Computed values

We ran r²SCAN on trigonal Be4 Cd1 Te8 Zn3 (space group P3m1, no. 156) and found that its hole mass (harmonic mean over directions) is 0.451 m_e.

We ran r²SCAN on monoclinic In4 La1 O12 Y3 (space group Pm, no. 6) and found that its hole mass (harmonic mean over directions) is 1.152 m_e, its highest zone-centre vibration of the computed cell is 622.7 cm⁻¹ and its energy of mixing from LaInO3 and YInO3 in the Pnma structure is 6.183 meV/atom.

When Sc2In3YN6 (space group C2/m) is calculated with GGA-PBEsol (remark: doubtful), the hole mass (harmonic mean over directions) is 0.414 m_e.

When lithium niobate-type MgTiO₃ is calculated with r2SCAN+D3(BJ), the hole mass (harmonic mean over directions) is 1.957 m_e.

We ran r²SCAN on tetragonal F1 In1 O3 Pb2 (space group P4/nmm, no. 129) and found that its hole mass (harmonic mean over directions) is 0.806 m_e.

We ran GGA-PBEsol on Al4GaN5 (space group R-3m) (remark: doubtful) and found that its hole mass (harmonic mean over directions) is 0.939 m_e.

We ran HISS on cubic Al4 Cr1 (space group Im3̄m, no. 229) (remark: doubtful: the gap is so narrow that the bands may be inverted) and found that its hole mass (harmonic mean over directions) is 0.346 m_e.

We ran GGA-PBEsol on rhombohedral Bi1 Cl1 Sr2 (space group R3̄m, no. 166) and found that its hole mass (harmonic mean over directions) is 0.269 m_e, its shear modulus (Hill average) is 12.07 GPa, its Young's modulus (Hill average) is 30.86 GPa, its elastic constant C11 is 46.22 GPa and its elastic constant C12 is 20.95 GPa.

We ran LDA on orthorhombic Cd2 Hg1 Mg1 Se4 (space group Amm2, no. 38) (remark: doubtful: the gap is so narrow that the bands may be inverted) and found that its hole mass (harmonic mean over directions) is 0.095 m_e.

We ran GGA-PBEsol on monoclinic Ba1 Sn2 Sr1 Te4 (space group P2/m, no. 10) and found that its hole mass (harmonic mean over directions) is 0.285 m_e, its shear modulus (Hill average) is 21.25 GPa, its Young's modulus (Hill average) is 53.95 GPa, its Poisson's ratio (Hill average) is 0.269 and its longitudinal speed of sound in a polycrystal is 3.431 km/s.

When magnesite (MgCO₃) (+1.5% biaxial strain in the (0001) plane) is calculated with LDA, the hole mass (harmonic mean over directions) is 2.944 m_e, the energy relative to the unstrained cell is 3.437 meV/atom and the mean in-plane stress, positive in tension is 4.358 GPa.

When CsK2Br3 (space group I4/mmm) is calculated with HSE06 (remark: doubtful), the hole mass (harmonic mean over directions) is 1.484 m_e.

When triclinic Al1 Sc1 Se3 Te1 Zn1 (space group P1, no. 1) is calculated with r²SCAN, the hole mass (harmonic mean over directions) is 0.963 m_e.

We ran AM05 on CdAgPO4 (space group I-4) and found that its hole mass (harmonic mean over directions) is 3.427 m_e.

When monoclinic Ag1 K1 O2 S2 Zn3 (space group Cm, no. 8) is calculated with GGA-PBEsol (remark: doubtful), the hole mass (harmonic mean over directions) is 1.091 m_e.

We ran r²SCAN on NaPS2 (space group C2/c) and found that its hole mass (harmonic mean over directions) is 1.178 m_e.

We ran GGA-PBEsol on monoclinic Cl4 Cs1 In2 Tl1 (space group P2/m, no. 10) (remark: doubtful) and found that its hole mass (harmonic mean over directions) is 1.218 m_e.

We ran LDA on tetragonal Ag2 K1 O4 P1 (space group I4̄2m, no. 121) and found that its hole mass (harmonic mean over directions) is 1.203 m_e.

When triclinic S1 Te1 Tl1 (space group P1, no. 1) is calculated with r2SCAN+SOC, the hole mass (harmonic mean over directions) is 0.330 m_e.

When orthorhombic Bi1 In1 S3 (space group Cmc2₁, no. 36) is calculated with rVV10 (remark: doubtful), the hole mass (harmonic mean over directions) is 0.831 m_e.

When trigonal As1 Mg2 P1 Sr1 (space group P3m1, no. 156) (1 + 1 superlattice) is calculated with SOGGA, the hole mass (harmonic mean over directions) is 0.281 m_e, the shear modulus (Hill average) is 40.12 GPa, the Young's modulus (Hill average) is 96.79 GPa, the highest zone-centre vibration of the computed cell is 296.9 cm⁻¹, the Poisson's ratio (Hill average) is 0.206 and the longitudinal speed of sound in a polycrystal is 5.629 km/s.

We ran MS-B86bl on RbAgCl2 (space group P4/nmm) and found that its hole mass (harmonic mean over directions) is 1.737 m_e.

When rhombohedral C1 N1 Na1 O1 (space group R3m, no. 160) (at 10 GPa) is calculated with LDA, the hole mass (harmonic mean over directions) is 1.795 m_e.

When rhombohedral Al1 H1 K1 Sb1 (space group R3m, no. 160) is calculated with AK13, the hole mass (harmonic mean over directions) is 0.327 m_e.

When monoclinic Ba2 C4 Ca1 O12 Sr1 (space group Pm, no. 6) is calculated with GGA-PBEsol (remark: doubtful), the hole mass (harmonic mean over directions) is 2.518 m_e.

We ran rVV10 on MgAt2 (space group P42/nmc) (remark: doubtful) and found that its hole mass (harmonic mean over directions) is 1.294 m_e.

We ran mBEEF on monoclinic Al1 Be1 In1 S2 Se2 (space group C2, no. 5) (remark: doubtful) and found that its hole mass (harmonic mean over directions) is 0.718 m_e.

We ran MGGAC on RbBaAs (space group F-43m) (remark: doubtful) and found that its hole mass (harmonic mean over directions) is 1.392 m_e.

When monoclinic Ca1 Mg3 Se4 (space group Cm, no. 8) is calculated with r²SCAN (remark: doubtful), the hole mass (harmonic mean over directions) is 0.876 m_e.

When trigonal O6 Pb1 Ra1 S1 (space group P312, no. 149) is calculated with r2SCAN+rVV10 (remark: doubtful), the hole mass (harmonic mean over directions) is 5.092 m_e.

We ran OFR2 on rhombohedral ordered In₀.₈Al₀.₂As (space group R3m, no. 160) (remark: doubtful: the gap is so narrow that the bands may be inverted) and found that its hole mass (harmonic mean over directions) is 0.049 m_e.

We ran rVV10 on trigonal O5 S1 Ti3 (space group P31m, no. 157) (remark: doubtful) and found that its hole mass (harmonic mean over directions) is 2.590 m_e.